First-principles data

DFT-PBE gives W3AlC2 (P63/mmc) a mean density of states in a window of roughly ±0.4 eV centred on E_F of 0.659 states/eV per atom. optB88-vdW gives Ti2Pt3SSe9 (P3m1) (remark: doubtful) a mean density of states in a window of roughly ±0.4 eV centred on E_F of 0.312 states/eV per atom. optB88-vdW gives ordered PdGe0.25Si0.75 (P2_1, No. 4) a mean density of states in a window of roughly ±0.4 eV centred on E_F of 0.310 states/eV per atom. PW91 predicts that Ga1 Te4 V1 (P2/m, No. 10) (-1% strain applied along the [001] axis) has a mean density of states in a window of roughly ±0.4 eV centred on E_F of 0.573 states/eV per atom and a maximum spin magnetic moment on a single atom of 1.591 Bohr magnetons. DFT-PBE predicts that Ge1 O8 Si1 W2 (C2/m, No. 12) has a mean density of states in a window of roughly ±0.4 eV centred on E_F of 0.292 states/eV per atom. rev-vdW-DF2 gives As2 Ga3 Sb1 (P2/m, No. 10) (at the lattice parameters of In3As2Sb) a mean density of states in a window of roughly ±0.4 eV centred on E_F of 0.488 states/eV per atom. AM05 predicts that B8 Mo1 Ta1 Zr2 (Pmmm, No. 47) has a mean density of states in a window of roughly ±0.4 eV centred on E_F of 0.280 states/eV per atom. DFT (LDA) gives pyrite-type CoTe2 a mean density of states in a window of roughly ±0.4 eV centred on E_F of 0.714 states/eV per atom. DFT-PBEsol gives Fe3 Lu2 Ru3 Si4 (P2/m, No. 10) (at the lattice parameters of La2Ru3Fe3Si4) a mean density of states in a window of roughly ±0.4 eV centred on E_F of 0.805 states/eV per atom, an electron spin polarization in an energy window around E_F of -39.22 % and a maximum spin magnetic moment on a single atom of 1.559 Bohr magnetons. DFT-PBEsol predicts that Ag3Cu4Al5 (Cmm2) (at 10 GPa) (remark: doubtful) has a mean density of states in a window of roughly ±0.4 eV centred on E_F of 0.273 states/eV per atom. DFT-r2SCAN predicts that As5 P1 V6 (P-62m, No. 189) (under 6 GPa pressure) has a mean density of states in a window of roughly ±0.4 eV centred on E_F of 0.602 states/eV per atom. RPBE gives NaSbSTe (Pmm2) (at 6 GPa) (remark: doubtful) a mean density of states in a window of roughly ±0.4 eV centred on E_F of 0.207 states/eV per atom. DFT-r2SCAN predicts that TiNbSi4 (P21/m) has a mean density of states in a window of roughly ±0.4 eV centred on E_F of 0.392 states/eV per atom. DFT (LDA) gives Sb1 Te4 V1 (Pmn2_1, No. 31) a mean density of states in a window of roughly ±0.4 eV centred on E_F of 0.740 states/eV per atom. vdW-DF-C09 predicts that C5 Ge3 Hf4 Pb4 (P3m1, No. 156) has a mean density of states in a window of roughly ±0.4 eV centred on E_F of 0.421 states/eV per atom. DFT-PBEsol gives Al9 Ta2 Ti1 (Fmmm, No. 69) a mean density of states in a window of roughly ±0.4 eV centred on E_F of 0.266 states/eV per atom, an arithmetic mean of the Voigt and Reuss shear moduli of 104.6 GPa and a Hill Young's modulus E_H of 247.4 GPa. DFT (LDA) gives Mn1 Pt1 S2 (P-3m1, No. 164) (remark: not the ground state) a mean density of states in a window of roughly ±0.4 eV centred on E_F of 0.719 states/eV per atom and a maximum spin magnetic moment on a single atom of 2.238 Bohr magnetons. DFT-r2SCAN gives HfWTi2O8 (Imm2) (-2.4% uniaxial strain along [010]) (remark: doubtful: the average over energy may be far from the value at the Fermi level itself, and can even change the other way) a mean density of states in a window of roughly ±0.4 eV centred on E_F of 0.284 states/eV per atom and an electron spin polarization in an energy window around E_F of 71.58 %. DFT-PBEsol gives Co8 Nb1 Ta2 Ti1 (R3m, No. 160) (-1.6% strain applied along the [0001] axis) a mean density of states in a window of roughly ±0.4 eV centred on E_F of 1.401 states/eV per atom, an electron spin polarization in an energy window around E_F of -5.09 %, a maximum spin magnetic moment on a single atom of 0.245 Bohr magnetons, a strain energy E_s of 3.915 meV per atom and a σ_uniaxial (tensile > 0) of -6.437 GPa. DFT-r2SCAN gives Al6 Co5 Rh1 (P4/mmm, No. 123) (remark: doubtful) a mean density of states in a window of roughly ±0.4 eV centred on E_F of 0.368 states/eV per atom. DFT-PBE gives Fe1 Ni2 Pt3 (Pmmm, No. 47) ((001) plane strained biaxially by +1.5%, remaining dimensions unchanged) a mean density of states in a window of roughly ±0.4 eV centred on E_F of 1.243 states/eV per atom, an electron spin polarization in an energy window around E_F of -44.58 %, a maximum spin magnetic moment on a single atom of 3.058 Bohr magnetons, a strain energy E_s of 8.855 meV per atom and a mean biaxial stress (tension positive) of 6.749 GPa. optB86b-vdW gives ordered Zr0.5Ti0.5N (P2/m, No. 10) (+2.4% strain applied along the [001] axis) a mean density of states in a window of roughly ±0.4 eV centred on E_F of 0.385 states/eV per atom. DFT-PBEsol predicts that Pt6Au5Zn (P-6m2) (+1.6% biaxial strain in the (10-10) plane, other dimensions held) has a mean density of states in a window of roughly ±0.4 eV centred on E_F of 0.553 states/eV per atom, a strain energy E_s of 11.34 meV per atom and a mean biaxial stress (tension positive) of 6.959 GPa. r²SCAN+rVV10 predicts that C5 Ge3 Si4 Sn4 (Pm, No. 6) (-1.5% (100) biaxial strain) has a mean density of states in a window of roughly ±0.4 eV centred on E_F of 0.127 states/eV per atom. DFT-PBE predicts that C2 Hf1 W1 (R-3m, No. 166) has a mean density of states in a window of roughly ±0.4 eV centred on E_F of 0.283 states/eV per atom. DFT-r2SCAN predicts that Hf2Ti6CN3 (C2/m) (-4.5% uniaxial strain along [100], other dimensions held) has a mean density of states in a window of roughly ±0.4 eV centred on E_F of 0.471 states/eV per atom, a strain energy E_s of 29.43 meV per atom and a σ_uniaxial (tensile > 0) of -16.20 GPa. DFT-PBE predicts that Ta1 Ti1 W2 (P-3m1, No. 164) (ε = +2% along [11-20], all other strain components zero) has a mean density of states in a window of roughly ±0.4 eV centred on E_F of 1.015 states/eV per atom. vdW-DF-cx gives W2Re2S3Se5 (P3m1) a mean density of states in a window of roughly ±0.4 eV centred on E_F of 0.459 states/eV per atom. DFT-PBEsol predicts that Hf1 Mo2 N6 W3 (P-3m1, No. 164) (+1% (0001) biaxial strain) has a mean density of states in a window of roughly ±0.4 eV centred on E_F of 0.392 states/eV per atom, a strain energy E_s of 3.777 meV per atom and a mean biaxial stress (tension positive) of 6.594 GPa. r²SCAN+rVV10 gives C8 Hf2 Ta3 V3 (Pm, No. 6) (+1% (100) biaxial strain) a mean density of states in a window of roughly ±0.4 eV centred on E_F of 0.447 states/eV per atom. DFT-PBE predicts that Cr2MoO9 (Cmmm) (on the lattice of W2MoO9) has a mean density of states in a window of roughly ±0.4 eV centred on E_F of 0.426 states/eV per atom, an electron spin polarization in an energy window around E_F of -27.67 % and a maximum spin magnetic moment on a single atom of 0.238 Bohr magnetons. RPBE gives Ge3 Nb1 Se8 (Pm-3m, No. 221) (under 4.5 GPa pressure) a mean density of states in a window of roughly ±0.4 eV centred on E_F of 0.612 states/eV per atom.